cubic InZn (Fd-3m); TM; DOS near E$_F$ (about ±0.2 eV): 0.358 states/eV per atom
cubic FeVF$_6$ (Fm-3m); DFT-r2SCAN (remark: not the ground state; doubtful: the cells may be in different spin or electronic states, so their differences needn't come from the stated change); DOS near E$_F$ (about ±0.2 eV): 1.442 states/eV per atom; spin polarisation in the vicinity of the Fermi level: 40.30 %
orthorhombic Ag$_2$In (Cmcm), (001) in-plane biaxial strain of +1.5%; DFT-r2SCAN; DOS near E$_F$ (about ±0.2 eV): 0.259 states/eV per atom; average in-plane stress (tensile positive): 1.669 GPa
Ni3AgN (Pm-3m), -3% biaxial strain in the (001) plane; DFT-r2SCAN; DOS near E$_F$ (about ±0.2 eV): 0.685 states/eV per atom; spin polarisation in the vicinity of the Fermi level: -46.93 %; largest on-site spin moment: 0.364 μ_B; E$_{strain}$: 23.91 meV atom⁻¹; average in-plane stress (tensile positive): -12.45 GPa
NaZr2BiTe2 (R-3m), at 4.5 GPa; AM05+SOC; DOS near E$_F$ (about ±0.2 eV): 0.435 states/eV per atom
monoclinic Sr$_2$ZnAl$_6$ (C2/m), lattice parameters set to Ca$_2$ZnAl$_6$ values; r2SCAN+SOC; DOS near E$_F$ (about ±0.2 eV): 0.327 states/eV per atom
cubic Co$_7$Al (Fm-3m), -1.5% uniaxial strain parallel to [001]; PBEsol+SOC; DOS near E$_F$ (about ±0.2 eV): 1.396 states/eV per atom; largest on-site spin moment: 1.572 μ_B; maximum on-site orbital magnetic moment (absolute value): 0.082 μ_B
δ-tungsten monocarbide; AM05; DOS near E$_F$ (about ±0.2 eV): 0.147 states/eV per atom